When Ca3Sn2GeTe6 (P1) is calculated with optB88-vdW, the mixing energy relative to CaGeTe2 and CaSnTe2 in the Pm structure is 0.924 meV per atom.